DFT results

baddeleyite-type HfO2, defect pair of an interstitial hydrogen atom and an interstitial hydrogen atom (H(i)–H(i)), N↑ − N↓ equivalent to 1 μB at q = -1 and 0 μB at q = -2, higher-lying local minimum at q = -1 by HISS (remark: one charge is never the lowest (negative U); it has rearranged away from the named sites; the pair isn't bound at some charges; such barriers missed their lab check, and real ones can be far lower) → classical barrier for electron capture at charge state -1 (configuration-coordinate diagram) 0.19 eV, Marcus barrier for conduction-band electron capture by the -1 charge state 0.17 eV
c-Si, defect pair of an interstitial oxygen atom and a single vacancy (O(i)–Vac(Si)), spin-polarized, total moment 1 μB at charge state +1 and 0 μB at charge state 0 by HSE (remark: a lower electronic state was found; one vibration describes it poorly; such barriers missed their lab check, and real ones can be far lower) → classical hole trapping barrier from configuration-coordinate potential energy curves, defect charge 0 before capture 0.11 eV
beta-Si3N4, substitutional yttrium on the silicon site (Y(Si)), N↑ − N↓ equivalent to 1 μB at q = -2 and 0 μB at q = -3, higher-lying local minimum at q = -2 by DD-r²SCAN (remark: one charge is never the lowest (negative U); such barriers missed their lab check, and real ones can be far lower) → classical barrier for electron capture at charge state -2 (configuration-coordinate diagram) 0.08 eV, Marcus barrier for conduction-band electron capture by the -2 charge state 0.05 eV, ΔEb for h⁺ capture (Marcus), initial charge state -3 1.82 eV
alpha-quartz SiO2 [P3221], vacancy of Si, net spin 0 μB at charge 0 and 1 μB at charge -1, in a metastable form at charge 0 by HSE (remark: may be a broken-symmetry spin state; one charge is never the lowest (negative U); one vibration describes it poorly; from an extrapolated curve; such barriers missed their lab check, and real ones can be far lower) → classical hole trapping barrier from configuration-coordinate potential energy curves, defect charge -1 before capture 0.62 eV